Simulation summary

At the r2SCAN meta-GGA level, AlB3N3As [Cm] shows a mean bond length between the As site and its 3 nearest neighbours of 2.003 Å.